Calculated properties

OFR2 predicts that FeCo7Pd4 (space group P3m1, no. 156) (remark: doubtful: it includes the strain energy of another functional's geometry) has a formation energy of 0.1 eV/atom.
HSE06 gives Pt incorporated on the Ru sublattice (PtRu) in MgRuFeP2 (space group I-4m2, no. 119) (on 1 of 5 sublattice sites) (remark: doubtful: it includes the strain energy of another functional's geometry) a substitution energy of 0.3 eV.